r2SCAN meta-GGA run on spinel Rh4FeCuS8 (space group F-43m) finished: magnetization M = 0.00 Bohr magnetons per atom
r2SCAN meta-GGA run on ZrVPt6 (space group P4/mmm) finished: magnetization M = 0.20 Bohr magnetons per atom
r²SCAN+U run on orthorhombic CrInK2F6 (space group Pmmn) finished: magnetization M = 0.30 Bohr magnetons per atom
r2SCAN meta-GGA run on monoclinic CrGdOS2 (space group C2/m) finished: magnetization M = 0.00 Bohr magnetons per atom
r²SCAN+U run on orthorhombic RhCrZnO4 (space group Imma) finished: magnetization M = 0.00 Bohr magnetons per atom
r²SCAN+U run on alpha-FeSO4 (space group Cmcm) finished: magnetization M = 0.00 Bohr magnetons per atom
r2SCAN meta-GGA run on tetragonal Ga2CoFe (space group P4/mmm) finished: magnetization M = 0.00 Bohr magnetons per atom
r2SCAN meta-GGA run on hexagonal Sn2Co3Y (space group P6/mmm) finished: magnetization M = 0.00 Bohr magnetons per atom
r2SCAN meta-GGA run on La3FeGa3Ge2 (space group P-62m) finished: magnetization M = 0.00 Bohr magnetons per atom
r2SCAN meta-GGA run on monoclinic CuPtNi3 (space group C2/m) finished: magnetization M = 0.44 Bohr magnetons per atom
r2SCAN meta-GGA run on cubic BiRh2Mg (space group Fm-3m) finished: magnetization M = 0.22 Bohr magnetons per atom
r²SCAN+rVV10 run on CsNpZrTe5 (space group Pmma) finished: magnetization M = 0.00 Bohr magnetons per atom